{"formula": "Ga2BP3", "sg": "P3m1", "xc": "GLLB-SC", "orientationally averaged effective hole mass (harmonic average) [m_e]": 0.258}
{"formula": "AgIn2AlF6", "sg": "No. 225", "xc": "r²SCAN", "orientationally averaged effective hole mass (harmonic average) [m_e]": 1.910}
{"formula": "In3GaSb4", "sg": "No. 115", "xc": "HSE", "remark": "doubtful: the gap is so narrow that the bands may be inverted", "orientationally averaged effective hole mass (harmonic average) [m_e]": 0.044}
{"formula": "Ga2In2Te5Se", "sg": "No. 8", "xc": "r²SCAN+D3(BJ)", "remark": "doubtful", "orientationally averaged effective hole mass (harmonic average) [m_e]": 0.602}
{"formula": "KAlSi", "sg": "No. 194", "xc": "PBEsol+SOC", "orientationally averaged effective hole mass (harmonic average) [m_e]": 0.266}
{"formula": "Ti2Pt2GeSn", "sg": "No. 160", "xc": "DFT-LDA", "orientationally averaged effective hole mass (harmonic average) [m_e]": 0.723, "Voigt–Reuss–Hill shear modulus [GPa]": 63.97, "isotropic Young's modulus in the Voigt–Reuss–Hill (VRH) scheme [GPa]": 170.3, "elastic stiffness coefficient c11 [GPa]": 261.7, "elastic stiffness coefficient c12 [GPa]": 124.8}
{"formula": "SrV2O6", "sg": "No. 12", "xc": "GGA-PBEsol", "remark": "doubtful", "orientationally averaged effective hole mass (harmonic average) [m_e]": 7.282}
{"formula": "MgZn2CdTeSSe2", "sg": "Pm", "xc": "GGA-PBEsol", "orientationally averaged effective hole mass (harmonic average) [m_e]": 0.278, "Voigt–Reuss–Hill shear modulus [GPa]": 19.99, "isotropic Young's modulus in the Voigt–Reuss–Hill (VRH) scheme [GPa]": 53.45, "ω_max(Γ) of the simulation cell [cm⁻¹]": 302.1, "mixing energy relative to MgZn2CdS2Se2 and MgZn2CdTe2Se2 in the Pm structure [meV atom⁻¹]": 20.74, "ν_H": 0.337}
{"formula": "CsScSe2", "sg": "No. 160", "xc": "N12", "orientationally averaged effective hole mass (harmonic average) [m_e]": 0.445}
{"formula": "Sr2MgP2", "sg": "No. 36", "xc": "DFT-LDA", "orientationally averaged effective hole mass (harmonic average) [m_e]": 0.511}
{"formula": "Fr2AgInCl6", "sg": "No. 225", "xc": "WC", "remark": "doubtful", "orientationally averaged effective hole mass (harmonic average) [m_e]": 0.679}
{"formula": "BaSrAsSbO6", "sg": "No. 8", "xc": "GGA-PBEsol", "remark": "doubtful", "orientationally averaged effective hole mass (harmonic average) [m_e]": 0.802}
{"formula": "vacancy-ordered double perovskite Cs2ZrBr6", "sg": "Fm-3m", "xc": "DFT-LDA", "remark": "doubtful", "orientationally averaged effective hole mass (harmonic average) [m_e]": 1.474}
{"formula": "CdPbSSe", "sg": "No. 156", "xc": "r²SCAN", "orientationally averaged effective hole mass (harmonic average) [m_e]": 1.080}
{"formula": "KTlAg4Nb2S8", "sg": "No. 6", "xc": "r²SCAN", "remark": "doubtful: it relaxed to a cell whose proportions differ from the given one's by over 8%", "orientationally averaged effective hole mass (harmonic average) [m_e]": 1.369}
{"formula": "CsRbY2Se4", "sg": "P-6m2", "xc": "mBJ", "orientationally averaged effective hole mass (harmonic average) [m_e]": 0.786}